Q: What does Boltzmann equation in r²SCAN, with K's mass set to 133 give for KHf2N3 [I4/mmm] (temperature: 300, mass of: K, mass: 133.0)?
A: The r2SCAN Boltzmann-transport lattice thermal conductivity κ_lat at room temperature, averaged over x, y and z, with the mass of one element artificially changed is 20.63 W/(m K), the r2SCAN Boltzmann-transport lattice thermal conductivity κl along the best-conducting direction at room temperature after mass substitution on one element is 21.09 W/(m K), the κ_lat along the lowest-conductivity axis (T = 300 K, BTE, r²SCAN, mass of one atomic species changed) is 19.73 W/(m K), the ratio of maximum to minimum directional lattice thermal conductivity at room temperature from the Boltzmann transport equation with r2SCAN and an altered atomic mass for one element is 1.07, the mean phonon thermal conductivity of the isotopically pure crystal at room temperature from the Boltzmann transport equation in r2SCAN, with the mass of one element altered is 20.97 W/(m K) and the mean relative phonon linewidth at room temperature (BTE, r2SCAN, one element's mass changed) is 1.00 %.